Relaxed structures from a DFT study of an ordered monolayer of the amine C10H6F17N (R-NH2 → RNH2*, R = 1H,1H,2H,2H-perfluorodecyl) on bare Co(0001)

They can include metastable forms, forms that only their symmetry keeps from distorting, and reference structures, such as a clean host or a free molecule. Many lattices were held, and may come from another functional. Learned potentials proposed many of the starting structures, and made any amorphous part.

A slab (20 C, 40 Co, 34 F, 12 H and 2 N atoms, net moment 66 μB), relaxed in rev-vdW-DF2 with the first 20 atoms held:
108
Lattice="1.2316 10.6666 0 -4.9267 0 0 0 0 42" pbc="T T F"
Co -2.463 1.422 1
Co 0 1.422 1
Co -3.695 3.555 1
Co -1.232 3.555 1
Co -2.463 5.689 1
Co 0 5.689 1
Co -3.695 7.822 1
Co -1.232 7.822 1
Co -2.463 9.955 1
Co 0 9.955 1
Co -3.695 0.711 3.001
Co -1.232 0.711 3.001
Co -2.463 2.844 3.001
Co 0 2.844 3.001
Co -3.695 4.978 3.001
Co -1.232 4.978 3.001
Co -2.463 7.111 3.001
Co 0 7.111 3.001
Co -3.695 9.244 3.001
Co -1.232 9.244 3.001
Co -0.003 1.424 5.021
Co -2.465 5.687 5.021
Co -3.713 7.814 5.049
Co -2.464 9.951 5.02
Co -0.005 9.956 5.021
Co -2.466 1.444 5.052
Co -3.685 3.55 5.054
Co -1.249 3.551 5.056
Co -0.003 5.704 5.056
Co -1.219 7.813 5.052
Co -1.22 0.688 6.946
Co -2.462 7.107 6.944
Co -3.713 0.696 6.951
Co -0.004 2.843 6.953
Co -3.693 4.974 6.953
Co -1.233 4.978 6.964
Co -3.681 9.254 6.952
Co -1.248 9.261 6.953
Co -2.469 2.82 7.129
Co -0.005 7.126 7.115
N -2.443 2.687 9.238
N 0.055 7.35 9.219
H -1.29 0.946 9.374
H 0.56 8.237 9.36
H -1.712 3.363 9.492
H -3.262 6.052 9.456
H -0.913 7.504 9.528
H -3.03 0.709 9.62
H -3.338 3.077 9.558
H 0.077 5.349 9.791
C -2.185 1.374 9.865
C 0.695 6.248 9.951
C -1.968 1.469 11.379
C -4.035 6.524 11.445
F 0.937 10.429 11.366
F -2.132 5.087 11.513
H -1.206 2.233 11.612
H -3.399 7.413 11.606
F -1.159 9.803 11.736
H -2.895 1.758 11.899
F -4.121 4.188 11.915
H -0.071 6.704 11.949
C -1.484 0.157 11.965
C -3.367 5.339 12.106
C -1.228 0.278 13.501
C -3.12 5.541 13.634
F -0.23 1.207 13.653
F -2.151 6.503 13.747
F -3.381 9.147 13.712
F -1.558 3.773 13.843
F -2.375 0.771 14.065
F 0.647 6.021 14.176
F -0.591 8.735 14.155
C 0.411 9.653 14.285
F -3.679 3.353 14.366
C -2.68 4.278 14.444
C 0.68 9.894 15.82
F -4.452 0.116 15.932
C -2.374 4.541 15.965
F -1.329 5.409 16.05
F -2.761 8.052 16.086
F -0.933 2.668 16.193
F -0.447 10.432 16.37
F -3.481 5.113 16.522
F 0.015 7.725 16.549
C -3.878 8.608 16.642
F -3.071 2.392 16.739
C -2.015 3.252 16.788
C -3.593 8.875 18.166
C -1.671 3.517 18.299
F -2.565 9.765 18.267
F -0.574 4.326 18.362
F -0.336 1.555 18.53
F -2.077 7.054 18.467
F 0.215 9.414 18.733
F -2.725 4.153 18.886
F 0.702 6.696 18.923
C -3.21 7.604 18.994
F -2.47 1.425 19.145
C -1.366 2.224 19.127
C -2.934 7.861 20.514
C -0.951 2.466 20.617
F 0.191 3.181 20.696
F -1.946 8.763 20.688
F -2.554 6.688 21.071
F 0.882 8.299 21.142
F -0.746 1.258 21.19
F -1.921 3.112 21.296

A slab (20 C, 40 Co, 34 F, 12 H and 2 N atoms, net moment 66 μB), relaxed in rev-vdW-DF2 with the first 20 atoms held:
108
Lattice="1.2316 10.6666 0 -4.9267 0 0 0 0 42" pbc="T T F"
Co -2.463 1.422 1
Co 0 1.422 1
Co -3.695 3.555 1
Co -1.232 3.555 1
Co -2.463 5.689 1
Co 0 5.689 1
Co -3.695 7.822 1
Co -1.232 7.822 1
Co -2.463 9.955 1
Co 0 9.955 1
Co -3.695 0.711 3.001
Co -1.232 0.711 3.001
Co -2.463 2.844 3.001
Co 0 2.844 3.001
Co -3.695 4.978 3.001
Co -1.232 4.978 3.001
Co -2.463 7.111 3.001
Co 0 7.111 3.001
Co -3.695 9.244 3.001
Co -1.232 9.244 3.001
Co -0.002 1.426 5.018
Co -2.465 5.691 5.025
Co -2.462 9.953 5.024
Co -0.004 9.958 5.022
Co -2.467 1.448 5.053
Co -3.684 3.555 5.052
Co -1.25 3.553 5.055
Co 0 5.706 5.054
Co -3.711 7.817 5.052
Co -1.217 7.816 5.055
Co -1.221 0.687 6.942
Co 0.006 2.842 6.943
Co -3.708 0.694 6.953
Co -3.685 4.976 6.961
Co -1.233 4.977 6.96
Co -2.463 7.11 6.951
Co -3.685 9.254 6.961
Co -1.244 9.262 6.961
Co -2.473 2.829 7.141
Co -0.002 7.123 7.115
H -1.264 2.262 9.219
N -2.251 2.559 9.242
N 0.002 7.294 9.219
H -3.372 0.77 9.301
H -0.885 7.762 9.449
H 0.758 7.961 9.429
H -0.634 5.355 9.634
H -3.808 5.588 9.635
H -2.272 3.471 9.711
C -3.061 1.573 9.996
C 0.166 6.038 9.966
H -3.97 2.082 10.352
H -1.405 0.4 10.771
C -2.265 0.972 11.161
F -2.297 9.602 11.288
C 0.138 6.217 11.489
F -0.446 3.912 11.724
H -1.877 1.77 11.815
H -0.842 6.596 11.826
H -4.024 6.941 11.82
F -3.23 4.463 11.885
C -3.107 0.046 12.014
C 0.413 4.9 12.185
F -4.247 0.705 12.427
F -0.114 9.366 12.826
C -1.115 10.195 13.278
C 0.27 4.994 13.733
F -2.456 8.298 13.786
F -1.788 0.619 13.88
F -1.006 5.427 13.987
F -0.305 2.716 14.125
F -3.778 5.955 14.153
F -3.099 3.303 14.31
C -1.938 9.425 14.366
C -4.385 3.693 14.558
F -2.955 10.233 14.777
F -0.105 8.167 15.232
C -1.105 9.006 15.638
C 0.339 3.851 16.108
F -0.565 10.133 16.176
F -0.946 4.262 16.322
F -2.401 7.109 16.256
F -0.407 1.652 16.644
F -3.148 2 16.594
F -3.729 4.804 16.57
C -1.923 8.279 16.765
C -4.349 2.544 16.942
F -2.968 9.08 17.119
F -0.1 7.076 17.715
C -1.094 7.948 18.063
C -4.336 2.8 18.498
F -0.542 9.096 18.548
F -3.123 3.327 18.834
F -0.38 3.703 18.817
F -2.446 6.118 18.786
F -3.741 0.525 18.887
F -0.937 1.107 19.193
C -1.919 7.297 19.224
C -4.57 1.509 19.346
F -2.93 8.142 19.583
F -0.086 6.148 20.294
C -1.114 6.99 20.533
C -4.313 1.668 20.88
F -3.005 1.882 21.138
F -0.637 8.124 21.087
F -0.107 2.696 21.379
F -1.958 6.4 21.411
F -4.692 0.525 21.495

A slab (20 C, 40 Co, 34 F, 12 H and 2 N atoms, net moment 66 μB), relaxed in rev-vdW-DF2 with the first 20 atoms held:
108
Lattice="1.2316 10.6666 0 -4.9267 0 0 0 0 42" pbc="T T F"
Co -2.463 1.422 1
Co 0 1.422 1
Co -3.695 3.555 1
Co -1.232 3.555 1
Co -2.463 5.689 1
Co 0 5.689 1
Co -3.695 7.822 1
Co -1.232 7.822 1
Co -2.463 9.955 1
Co 0 9.955 1
Co -3.695 0.711 3.001
Co -1.232 0.711 3.001
Co -2.463 2.844 3.001
Co 0 2.844 3.001
Co -3.695 4.978 3.001
Co -1.232 4.978 3.001
Co -2.463 7.111 3.001
Co 0 7.111 3.001
Co -3.695 9.244 3.001
Co -1.232 9.244 3.001
Co 0.001 1.414 5.025
Co -3.684 3.548 5.049
Co -2.463 5.693 5.017
Co -0.004 5.687 5.018
Co -3.694 7.828 5.017
Co -2.465 1.447 5.059
Co -1.248 3.547 5.053
Co -1.235 7.845 5.053
Co -2.443 9.956 5.055
Co -0.02 9.954 5.058
Co -3.712 4.995 6.946
Co -1.222 4.999 6.949
Co 0.016 7.098 6.939
Co -3.681 9.245 6.949
Co -3.709 0.715 6.967
Co -1.215 0.719 6.961
Co -0.01 2.846 6.952
Co -2.474 7.093 6.953
Co -2.473 2.866 7.119
Co -1.226 9.226 7.125
N -2.581 3.172 9.205
N -1.064 9.101 9.224
H -3.457 3.697 9.346
H 0.151 7.394 9.287
H -1.81 3.823 9.411
H -0.328 9.798 9.404
H -1.938 9.472 9.616
H -1.552 7.116 9.703
H -3.34 1.315 9.767
H -1.57 1.473 9.835
C -0.708 7.809 9.85
C -2.518 1.986 10.07
F -3.573 6.273 11.286
C -0.35 7.957 11.329
H 0.421 8.737 11.462
C -2.604 2.321 11.567
H -3.619 2.649 11.848
H -1.907 3.137 11.826
F -0.707 5.639 11.796
C 0.195 6.679 11.932
H -1.227 8.264 11.919
F -3.068 0.045 12.124
F -0.946 0.708 12.07
C -2.231 1.117 12.402
C 0.536 6.882 13.444
F -3.381 7.813 13.486
F -2.785 5.155 13.745
C -2.274 1.383 13.936
F -0.578 7.414 14.038
F -3.522 1.861 14.237
F -1.361 2.37 14.189
F 0.021 4.677 14.184
C -3.945 5.64 14.284
F 0.35 10.164 14.385
F -1.825 9.979 14.789
C -1.983 0.151 14.862
C -3.714 5.965 15.81
F -2.772 6.947 15.896
F -2.074 4.279 16.189
F 0.036 6.426 16.326
C -1.706 0.524 16.363
F -0.544 1.235 16.405
F -4.197 3.773 16.607
C -3.251 4.752 16.691
F -2.73 1.309 16.809
F 0.702 9.191 16.898
F -1.487 9.232 17.275
C -0.339 9.963 17.332
C -3.035 5.112 18.208
F -2.064 6.067 18.288
F -1.468 3.354 18.621
F -4.196 5.621 18.712
C -0.077 10.345 18.834
F -0.282 0.572 18.902
F -3.604 2.971 19.103
C -2.614 3.908 19.114
F -2.436 0.267 19.332
F -0.556 8.081 19.492
F -3.362 8.729 19.461
C 0.289 9.122 19.745
C -2.344 4.269 20.614
F -1.356 5.181 20.732
F -3.458 4.751 21.205
F -1.967 3.137 21.253
C 0.214 9.423 21.279
F 0.898 10.55 21.579
F -1.068 9.563 21.678
F 0.763 8.384 21.946

A slab (10 C, 24 Co, 17 F, 6 H and 1 N atoms, net moment 39.5 μB), relaxed in rev-vdW-DF2 with the first 12 atoms held:
58
Lattice="-1.2317 6.3999 0 -4.9267 0 0 0 0 42" pbc="T T F"
Co -4.927 1.422 1
Co -2.463 1.422 1
Co -3.695 3.555 1
Co -1.232 3.555 1
Co -4.927 5.689 1
Co -2.463 5.689 1
Co -3.695 0.711 3.001
Co -1.232 0.711 3.001
Co -4.927 2.844 3.001
Co -2.463 2.844 3.001
Co -3.695 4.978 3.001
Co -1.232 4.978 3.001
Co -4.925 1.418 5.021
Co -4.922 5.68 5.029
Co -2.462 5.688 5.033
Co -2.46 1.44 5.059
Co -3.674 3.544 5.058
Co -1.244 3.546 5.053
Co -4.925 2.831 6.943
Co -3.706 0.689 6.957
Co -1.221 0.686 6.961
Co -3.705 4.99 6.963
Co -1.225 4.979 6.971
Co -2.458 2.843 7.126
N -2.479 2.641 9.211
H -2.814 1.673 9.307
H -4.119 3.946 9.436
H -1.504 2.626 9.535
H -2.056 5.309 9.811
C -3.306 3.535 10.063
C -2.462 4.679 10.626
F -4.279 6.218 10.808
H -3.75 2.955 10.887
H -1.62 4.28 11.217
F -0.738 1.089 11.489
C -3.314 5.534 11.538
C -1.282 0.183 12.373
F -3.994 4.731 12.433
F -3.101 1.647 12.823
F -1.5 5.917 12.999
F -0.766 2.941 13.446
C -2.096 0.967 13.461
F -2.636 0.065 14.324
C -1.266 2.002 14.304
F -3.102 3.425 14.818
F -5.164 1.337 14.901
C -2.089 2.739 15.425
F -5.645 4.693 15.466
F -2.61 1.801 16.265
C -1.261 3.754 16.293
F -3.091 5.209 16.786
F -5.188 3.07 16.923
C -2.092 4.501 17.392
F -4.439 0.094 17.508
F -2.637 3.585 18.242
C -1.29 5.521 18.268
F -5.24 4.904 18.966
F -2.153 6.091 19.14

A slab (10 C, 24 Co, 17 F, 6 H and 1 N atoms, net moment 39.5 μB), relaxed in rev-vdW-DF2 with the first 12 atoms held:
58
Lattice="-1.2317 6.3999 0 -4.9267 0 0 0 0 42" pbc="T T F"
Co -4.927 1.422 1
Co -2.463 1.422 1
Co -3.695 3.555 1
Co -1.232 3.555 1
Co -4.927 5.689 1
Co -2.463 5.689 1
Co -3.695 0.711 3.001
Co -1.232 0.711 3.001
Co -4.927 2.844 3.001
Co -2.463 2.844 3.001
Co -3.695 4.978 3.001
Co -1.232 4.978 3.001
Co -4.927 1.425 5.029
Co -2.459 1.416 5.025
Co -3.695 3.551 5.021
Co -1.228 3.575 5.057
Co -4.941 5.683 5.052
Co -2.442 5.679 5.057
Co -3.696 4.975 6.938
Co -3.687 0.724 6.961
Co -1.245 0.729 6.955
Co -4.922 2.828 6.966
Co -2.476 2.832 6.951
Co -1.227 4.972 7.122
N -1.264 5.117 9.216
H -2.899 3.785 9.316
H -1.558 6.093 9.344
H -5.22 5.074 9.549
H -0.75 2.552 9.883
C -2.145 4.215 10.004
F -2.813 1.234 10.465
C -1.328 3.102 10.652
H -2.669 4.79 10.781
C -2.229 2.11 11.364
H -5.549 3.528 11.383
F -0.474 0.59 11.79
F -3.266 2.765 12.009
C -1.473 1.276 12.441
F -4.111 5.746 12.42
C -2.316 0.254 13.279
F -0.906 2.163 13.311
F -1.767 5.134 13.702
F -3.306 0.939 13.915
F -4.145 3.959 14.424
C -2.722 5.861 14.359
F -0.89 0.361 15.184
C -3.566 4.877 15.247
F -1.735 3.423 15.729
F -4.538 5.596 15.882
C -2.74 4.114 16.345
F -4.122 2.164 16.362
C -3.57 3.094 17.193
F -2.202 5.031 17.2
F -1.799 1.547 17.711
F -4.563 3.767 17.844
C -2.765 2.303 18.278
F -3.629 1.484 18.921
F -2.205 3.136 19.179

A slab (10 C, 24 Co, 17 F, 6 H and 1 N atoms, net moment 39.5 μB), relaxed in rev-vdW-DF2 with the first 12 atoms held:
58
Lattice="-1.2317 6.3999 0 -4.9267 0 0 0 0 42" pbc="T T F"
Co -4.927 1.422 1
Co -2.463 1.422 1
Co -3.695 3.555 1
Co -1.232 3.555 1
Co -4.927 5.689 1
Co -2.463 5.689 1
Co -3.695 0.711 3.001
Co -1.232 0.711 3.001
Co -4.927 2.844 3.001
Co -2.463 2.844 3.001
Co -3.695 4.978 3.001
Co -1.232 4.978 3.001
Co -4.924 1.418 5.025
Co -4.921 5.683 5.028
Co -2.464 5.69 5.028
Co -2.462 1.44 5.061
Co -3.677 3.544 5.057
Co -1.246 3.544 5.054
Co -4.925 2.834 6.95
Co -3.704 0.697 6.97
Co -1.223 0.695 6.962
Co -3.705 4.992 6.958
Co -1.218 4.985 6.954
Co -2.466 2.841 7.132
N -2.457 2.831 9.254
H -1.718 2.163 9.51
H -3.352 2.412 9.536
H -1.312 4.563 9.459
H -3.06 4.81 9.558
C -2.243 4.146 9.886
F -1.176 0.107 11.37
C -2.161 4.123 11.419
F -5.282 5.663 11.526
H -1.448 3.358 11.775
H -3.141 3.903 11.871
C -1.67 5.467 11.921
F -4.154 1.268 13.301
C -1.728 5.63 13.469
F -1.38 1.414 13.784
F -2.969 5.241 13.892
C -0.246 0.686 14.007
F -5.732 4.773 14.01
C -4.795 0.73 15.534
F -3.996 2.968 15.526
F -3.519 0.265 15.648
F -1.207 2.64 16.045
C -4.87 2.151 16.19
F -1.944 6.301 16.22
C -4.532 2.18 17.727
F -5.097 4.517 17.701
F -2.959 3.966 17.893
F -3.447 1.396 17.987
C -4.227 3.625 18.259
F -0.675 1.673 18.407
C -4.331 3.775 19.811
F -5.617 3.72 20.217
F -3.818 4.974 20.165
F -3.629 2.798 20.429

A slab (10 C, 28 Co, 17 F, 6 H and 1 N atoms, net moment 45.8 μB), relaxed in rev-vdW-DF2 with the first 14 atoms held:
62
Lattice="-6.1583 2.1333 0 -4.9267 -4.2666 0 0 0 42" pbc="T T F"
Co -7.39 -2.844 1
Co -4.927 -2.844 1
Co -8.622 -0.711 1
Co -6.158 -0.711 1
Co -3.695 -0.711 1
Co -1.232 -0.711 1
Co -4.927 1.422 1
Co -6.158 -3.555 3.001
Co -9.853 -1.422 3.001
Co -7.39 -1.422 3.001
Co -4.927 -1.422 3.001
Co -2.463 -1.422 3.001
Co -6.158 0.711 3.001
Co -3.695 0.711 3.001
Co -4.931 -2.843 5.024
Co -8.632 -0.706 5.023
Co -6.163 -0.712 5.025
Co -1.233 -0.71 5.024
Co -7.415 -2.852 5.054
Co -3.699 -0.687 5.056
Co -4.915 1.413 5.057
Co -6.138 -3.558 6.949
Co -9.864 -1.404 6.959
Co -7.385 -1.407 6.951
Co -4.941 -1.438 6.956
Co -2.458 -1.436 6.954
Co -6.175 0.713 6.961
Co -3.706 0.711 7.116
N -3.538 0.77 9.184
H -2.515 0.771 9.294
H -8.771 -2.565 9.488
H -6.202 -0.03 9.485
H -4.022 -1.246 9.553
C -4.109 -0.274 10.07
C -5.57 0.03 10.396
H -5.671 1.044 10.819
F -6.097 -2.244 10.873
F -8.407 -0.83 10.95
H -3.525 -0.323 11.003
C -6.075 -0.964 11.415
C -7.502 -0.661 11.975
F -7.536 0.654 12.351
F -5.217 -1.008 12.496
F -7.892 -2.859 12.794
F -10.29 -1.53 12.763
C -7.945 -1.548 13.194
C -9.383 -1.26 13.753
F -3.295 -2.074 14.086
F -7.06 -1.353 14.21
F -1.041 0.114 14.647
F -4.789 0.834 14.668
C -9.764 -2.115 15.02
C -5.028 -3.94 15.616
F -5.067 -2.629 15.993
F -8.845 -1.876 16
F -6.62 0.266 16.512
F -2.872 -0.499 16.552
C -6.641 1.585 16.861
C -1.9 -0.256 17.46
F -6.925 -3.243 17.879
F -5.732 1.796 17.855
F -2.088 -1.075 18.519

A slab (10 C, 28 Co, 17 F, 6 H and 1 N atoms, net moment 45.8 μB), relaxed in rev-vdW-DF2 with the first 14 atoms held:
62
Lattice="-6.1583 2.1333 0 -4.9267 -4.2666 0 0 0 42" pbc="T T F"
Co -7.39 -2.844 1
Co -4.927 -2.844 1
Co -8.622 -0.711 1
Co -6.158 -0.711 1
Co -3.695 -0.711 1
Co -1.232 -0.711 1
Co -4.927 1.422 1
Co -6.158 -3.555 3.001
Co -9.853 -1.422 3.001
Co -7.39 -1.422 3.001
Co -4.927 -1.422 3.001
Co -2.463 -1.422 3.001
Co -6.158 0.711 3.001
Co -3.695 0.711 3.001
Co -7.392 -2.844 5.027
Co -4.935 -2.841 5.025
Co -8.624 -0.712 5.027
Co -3.694 -0.711 5.028
Co -6.16 -0.688 5.061
Co -1.217 -0.722 5.063
Co -4.95 1.412 5.06
Co -9.845 -1.405 6.95
Co -6.164 -3.536 6.963
Co -7.406 -1.434 6.961
Co -4.918 -1.436 6.96
Co -2.474 -1.42 6.97
Co -3.672 0.708 6.954
Co -6.16 0.708 7.132
N -5.959 0.845 9.207
H -5.089 1.389 9.275
H -7.823 -1.069 9.497
H -5.259 -1.119 9.484
H -6.703 1.46 9.556
C -5.837 -0.37 10.054
C -7.192 -0.976 10.405
H -7.036 -1.989 10.809
F -2.236 -1.094 10.892
F -3.975 -3.111 11.042
H -5.274 -0.142 10.975
C -7.942 -0.161 11.44
C -9.189 -0.891 12.04
F -8.818 -2.166 12.377
F -7.109 0.184 12.485
F -5.909 -3.094 12.889
F -4.014 -1.065 12.971
C -3.676 -2.35 13.302
C -4.951 -3.076 13.868
F -10.765 -2.224 14.177
F -2.741 -2.322 14.293
F -5.98 -1.143 14.809
F -2.833 0.972 14.809
C -5.57 -2.399 15.149
C -6.791 -3.175 15.766
F -4.603 -2.307 16.108
F -1.451 -0.157 16.133
F -7.862 -1.24 16.692
F -4.731 0.9 16.731
C -7.43 -2.491 17.023
C -3.729 1.012 17.633
F -6.488 -2.39 18.005
F -3.376 -0.222 18.051
F -9.108 -2.548 18.692

A slab (10 C, 28 Co, 17 F, 6 H and 1 N atoms, net moment 45.8 μB), relaxed in rev-vdW-DF2 with the first 14 atoms held:
62
Lattice="-6.1583 2.1333 0 -4.9267 -4.2666 0 0 0 42" pbc="T T F"
Co -7.39 -2.844 1
Co -4.927 -2.844 1
Co -8.622 -0.711 1
Co -6.158 -0.711 1
Co -3.695 -0.711 1
Co -1.232 -0.711 1
Co -4.927 1.422 1
Co -6.158 -3.555 3.001
Co -9.853 -1.422 3.001
Co -7.39 -1.422 3.001
Co -4.927 -1.422 3.001
Co -2.463 -1.422 3.001
Co -6.158 0.711 3.001
Co -3.695 0.711 3.001
Co -4.931 -2.843 5.028
Co -8.629 -0.71 5.028
Co -6.164 -0.711 5.029
Co -1.231 -0.707 5.028
Co -7.412 -2.852 5.06
Co -3.699 -0.687 5.059
Co -4.912 1.413 5.065
Co -6.14 -3.562 6.963
Co -9.864 -1.407 6.968
Co -7.387 -1.415 6.967
Co -4.946 -1.441 6.956
Co -2.458 -1.442 6.953
Co -6.178 0.709 6.968
Co -3.693 0.717 7.133
N -3.662 0.494 9.206
H -4.111 -0.425 9.304
H -2.682 0.343 9.477
H -8.025 -1.095 9.59
H -10.157 -2.445 9.674
C -4.311 1.44 10.15
C -8.292 -1.676 10.495
F -3.837 -2.188 10.892
H -7.36 -2.067 10.939
H -4.591 0.906 11.073
F -1.535 -0.887 11.158
C -8.949 -0.749 11.492
C -7.99 0.316 12.127
F -9.51 -1.471 12.527
F -6.819 -0.303 12.481
F -6.232 -3.268 13.016
F -3.63 -0.577 13.107
C -2.394 -1.1 13.403
C -1.516 0.058 13.987
F -2.521 -2.044 14.372
F -6.473 1.664 14.364
F -7.996 -2.565 14.752
C -7.101 -3.48 15.226
F -5.172 -2.078 15.34
F -2.841 -0.115 15.998
C -6.058 -2.745 16.136
F -6.914 -0.541 16.46
F -5.38 -3.684 16.861
C -6.704 -1.71 17.127
F -7.904 -2.183 17.577
F -4.555 -1.11 18.005
C -5.824 -1.392 18.381
F -6.341 -0.316 19.013
F -5.811 -2.432 19.24
